Computed values

Within rVV10, carbon dioxide [P4_2/mnm, #136] is found to have a mean electron mass of 0.71 electron masses.

NbTa3Li4O12 [Im-3m, #229] was studied in SevenNet-0 (machine-learned potential), where its energy of formation equals -2.5 eV per atom.

Ge2BiO3 [C2/m] was studied in r²SCAN+rVV10, where its volume equals 17 Å³ per atom.

Within DFT-PBEsol, SnNi4Sb [P4mm, #99] is found to have a bulk modulus of 155 GPa.

Within hybrid DFT (HSE06), ZnSr2GeN [P2_1/m, #11] is found to have a calculated band gap of 0.0 eV.

Within DFT-PBEsol, Sn8GePb7 [P-4, #81] is found to have an energy of formation of 0.2 eV per atom.

strontium iron niobate [C2/m, #12] was studied in DFT-PBEsol (remark: not the ground state), where its volume equals 12 Å³ per atom.

Within DFT-PBEsol, NbTa3N4 [Imm2, #44] (-0.5% biaxial strain in the (010) plane) is found to have a density of states within about 0.2 eV of the Fermi level of 0.047 states/eV per atom, an energy relative to the unstrained cell of 1.447 meV/atom and a mean in-plane stress, positive in tension of -4.153 GPa.

Within HSE12s+SOC, Ba2ZnMg [Imm2] (on the lattice of Ba2ZnAl) (remark: doubtful) is found to have a density of states within about 0.2 eV of the Fermi level of 0.845 states/eV per atom.

CuNiCo2 [P4mm, #99] was studied in DFT-PBEsol, where its net moment equals 0.9 μB per atom.

Within DFT (r2SCAN), Mo6Ni7 [R-3m] is found to have a lattice constant a of 4.718 Å, a lattice constant c of 25.58 Å, a density of 9.968 g/cm³, a mean distance to the nearest neighbour of 2.456 Å, a shortest distance from Mo to its first shell of neighbours of 2.413 Å and a longest distance from Mo to its first shell of neighbours of 3.004 Å.

Within rSCAN, Sn3Rh6SrAs [P-6m2, #187] (+6.75% shear strain between [11-20] and [1-100]) is found to have a density of states within about 0.4 eV of the Fermi level of 0.433 states/eV per atom.

Within DFT (r2SCAN), Sc2ZrNiCu2Al3 [Amm2] (+2.25% biaxial strain in the (100) plane, other dimensions held) is found to have a mean distance to the nearest neighbour of 2.627 Å, a shortest distance from Sc to its first shell of neighbours of 2.777 Å and a longest distance from Sc to its first shell of neighbours of 3.073 Å.

AgCuHgGeSe4 [Ama2] (-1.2% uniaxial strain along [100]) was studied in WC, where its density of states within about 0.4 eV of the Fermi level equals 0.392 states/eV per atom.

Within hybrid DFT (HSE06), FeCuC5N6O [I4mm] is found to have a net moment of 0.1 μB per atom.

Ga3Al5N6Sb2 [Cm, #8] was studied in PET-OMAD-S (machine-learned potential), where its lowest optical phonon at the zone centre (negative if imaginary) equals 78.05 cm⁻¹.